DFT results

An Au dopant on a Pd site (site 1 of 3) in ordered LaPd₂As₁.₅P₀.₅ (space group P4̄m2, tetragonal) (1 in 16) was studied in BEEF-vdW (remark: doubtful: it includes the strain energy of another functional's geometry), where its substitutional energy equals 0.80 eV.
A S dopant on an At site in Ca₂SbAt (space group R3̄m, rhombohedral) (1 in 7) was studied in DFT-HSE06 (remark: doubtful: it includes the strain energy of another functional's geometry), where its substitutional energy equals 0.91 eV.
Within MACE-MPA-0 (machine-learned potential), a neutral Ba vacancy (site 2 of 2) in LiBa3Ru2O9 (space group P-3m1) (30-atom cell, from the pure elements) is found to have a formation energy of 6.97 eV.
The neutral O self-interstitial in V₂SrBa₂O₈ (space group R3̄m, rhombohedral) (26-atom cell) was studied in r2SCAN0 (remark: doubtful), where its theoretical width of the largest electronic gap close to EF equals 3.251 eV.